Task: estimate the r²SCAN result for interstitial F (F(i)) in tetragonal titanium monoaluminide (TiAl) (space group P4/mmm) (most stable site, F next to 1 Al and 4 Ti) (remark: run without spin, though r2SCAN would give the crystal moments).
Answer: nearest F–Al separation 1.81 Å, nearest F–Ti separation 2.17 Å and shortest distance from F to any Al site of the undistorted host lattice 1.40 Å

Q: What does r²SCAN give for fluorine trapped by the aluminum vacancy in cubic nickel monoaluminide (NiAl) (space group Pm-3m) (F next to 2 Al, one Ni atom moved from its own site to a site of Al)?
A: The nearest F–Al separation is 1.91 Å and the off-center displacement of F from the vacancy at the nearest ideal Ni site is 0.72 Å.

Task: estimate the r²SCAN result for interstitial F (F(i)) in tetragonal niobium trialuminide (NbAl3) (space group I4/mmm) (most stable site, F next to 2 Al and 1 Nb).
Answer: nearest F–Al separation 1.80 Å, nearest F–Nb separation 2.19 Å and shortest distance from F to any Al site of the undistorted host lattice 1.46 Å

Task: estimate the r²SCAN result for F interstitial migration in cubic AlOs (space group Pm-3m) (at the highest saddle for diffusion in three dimensions, F next to 2 Al and 3 Os).
Answer: nearest F–Al separation 1.87 Å, nearest F–Os separation 2.01 Å, shortest distance from F to any Os site of the undistorted host lattice 1.45 Å and fluorine hopping distance 1.47 Å

Task: estimate the r²SCAN result for fluorine trapped by the scandium vacancy in cubic scandium trialuminide (Al3Sc) (space group Pm-3m) (F next to 3 Al).
Answer: nearest F–Al separation 1.92 Å and off-center displacement of F from the vacancy at the nearest ideal Sc site 1.61 Å

Q: What does r²SCAN give for fluorine trapped by the aluminum vacancy in cubic cobalt monoaluminide (CoAl) (space group Pm-3m) (F next to 4 Al and 1 Co, one Co atom moved from its own site to a site of Al) (remark: run without spin, though r2SCAN would give the crystal moments)?
A: The nearest F–Al separation is 2.01 Å, the nearest F–Co separation is 2.03 Å and the off-center displacement of F from the vacancy at the nearest ideal Co site is 0.96 Å.

Q: What does r²SCAN give for the Mn-F complex (substitutional Mn and off-center substitutional F on two Al sites) in cubic aluminium (Al) (space group Fm-3m) (108-site supercell, 4.40 Å apart, on lattice sites 4.88 Å apart, sharing 1 host neighbour, F beside 3 Al)?
A: The nearest F–Al separation is 1.94 Å and the distance of the fluorine atom from its nominal lattice position is 1.55 Å.

Task: estimate the r²SCAN result for F interstitial migration in tetragonal copper dialuminide (CuAl2) (space group I4/mcm) (at the highest saddle for diffusion in three dimensions, F next to 2 Al).
Answer: nearest F–Al separation 1.81 Å, shortest distance from F to any Al site of the undistorted host lattice 1.42 Å and fluorine hopping distance 2.44 Å

Task: estimate the r²SCAN result for interstitial F at the Σ5(210)[001] STGB in CsCl-type RuAl (0.84 solute atoms per nm²).
Answer: shortest F-Al contact 2.02 Å, shortest F-Ru contact 2.39 Å and change in grain boundary normal expansion with respect to the clean boundary 0.07 Å